Simulation summary

- CH2CHCH2* → CH2CHCH* + H* on Al/Cu-terminated θ-CuAl2(101): optB88-vdW//rev-vdW-DF2 (remark: the same calculation in rev-vdW-DF2 missed its lab check; the surface itself rearranges) activation energy from the adsorbed reactant 1.29 eV
- reaction Al(EtCp)(CH3)* → Al(CH3)* + (EtCp)* on Al-terminated NiAl(100): r²SCAN+rVV10//rev-vdW-DF2 (remark: the same calculation in rev-vdW-DF2 missed its lab check; an adsorbate's ring lies on the surface, and has nearly left its metal) activation energy from the adsorbed reactant 0.36 eV
- scission of a ring bond in cyclo[C(CHCH)CHCHCHCH]*, yielding CHCHCHCHCCHCH*, on Rh(100): optB88-vdW//rev-vdW-DF2 (remark: the same calculation in rev-vdW-DF2 missed its lab check) activation energy from the adsorbed reactant 1.08 eV
- MoO2I2* → MoO2I* + I* on Mo(111): r²SCAN+rVV10//rev-vdW-DF2 (remark: the same calculation in rev-vdW-DF2 missed its lab check; a bond is so stretched that an adsorbate may be little more than its pieces; it probably has a faster way to split) activation energy from the adsorbed reactant 0.58 eV
- N2O* → N2* + O* on Ir(111) with 1.9 hfac ligands per nm² preadsorbed, 1.61 nm² cell, hfac: hexafluoroacetylacetonate: rev-vdW-DF2 (remark: this method missed its lab check on clean surfaces' barriers) activation energy from the adsorbed reactant 0.05 eV, activation energy of the reverse reaction from the separately adsorbed products 2.19 eV, transition-state energy relative to the gas-phase reactant -0.39 eV
- the reaction Ta(CH3NCH2)(N(CH3)2)4* → Ta(N(CH3)2)4* + CH3NCH2* on N-terminated ε-TaN(10-11): optB88-vdW//rev-vdW-DF2 (remark: the same calculation in rev-vdW-DF2 missed its lab check) activation energy from the adsorbed reactant 0.24 eV
- CoH(PF3)4(a) → Co(PF3)4(a) + H(a) on Si-terminated CoSi2(111) predosed to a coverage of 5.4 Cl atoms/nm², 1.49 nm² cell: r²SCAN+rVV10//rev-vdW-DF2 (remark: the same calculation in rev-vdW-DF2 missed its lab check on clean surfaces' barriers; only an estimate, as no saddle converged) activation energy from the adsorbed reactant 1.10 eV, transition-state energy relative to the gas-phase reactant 0.25 eV, transition-state energy relative to that on the clean surface, both referenced to the gas phase -0.11 eV
- HCOOH* → COOH* + H* step on the (0001) facet of Ru precovered with 1.3 DMPD per nm², 1.59 nm² cell, dmpd: 2,4-dimethylpentadienyl: optB88-vdW//rev-vdW-DF2 (remark: the same calculation in rev-vdW-DF2 missed its lab check on clean surfaces' barriers; the saddle has no imaginary mode on a rigid slab) activation energy from the adsorbed reactant 0.35 eV, activation energy of the reverse reaction from the separately adsorbed products 0.94 eV
- splitting of adsorbed SiF3CH3 into adsorbed SiF2CH3 and one fluorine adatom on the silicon-terminated (210) face of HfSi (axis lengths b < c < a): RPBE//rev-vdW-DF2 (remark: DFT didn't follow the whole path) activation energy from the adsorbed reactant 0.66 eV, transition-state energy relative to the gas-phase reactant 0.66 eV
- the reaction CH3N* → CH2N* + H* on Al/Ru-terminated RuAl(110): optB88-vdW//rev-vdW-DF2 (remark: the same calculation in rev-vdW-DF2 missed its lab check) activation energy from the adsorbed reactant 0.40 eV
- *COOH decomposition to *CO + *OH over the Si-terminated (021) facet of ZrSi2 (lattice constants c < a < b): r²SCAN+rVV10//rev-vdW-DF2 (remark: the same calculation in rev-vdW-DF2 missed its lab check; the barrier may be too low, as DFT didn't follow the whole path) activation energy from the adsorbed reactant 0.84 eV
- reaction Ni(CH2CHCH2)(Cp)* → Ni(Cp)* + CH2CHCH2* on Ni/Si-terminated NiSi(111) precovered with 1.7 CH2CHCH2 per nm², 1.16 nm² cell: RPBE//rev-vdW-DF2 (remark: only an estimate, as no saddle converged) activation energy from the adsorbed reactant 0.38 eV, transition-state energy relative to the gas-phase reactant 0.11 eV